Task: estimate the r2SCAN+rVV10 result for a surface Hf atom (bonded to 6 O, and to C of the adsorbate; 2.0 Å below the adsorbate-free surface's top heavy atom) beside intact adsorbed hexafluoroacetylacetone (enol) on hydroxylated monoclinic HfO2(-111) slab carrying 2.3 terminal OH groups, 2.3 bridging OH groups and 2.3 H2O molecules per square nanometer of surface (coverage 0.76 × 10¹⁴ cm⁻²) (remark: at best metastable, as a reacted form is lower; a bond of the surface opens).
Answer: distance from Hf to its nearest bonded O neighbour 2.04 angstrom, longest Hf–O bond 2.20 angstrom and distance from surface Hf to the bonded C atom of the adsorbate 2.57 angstrom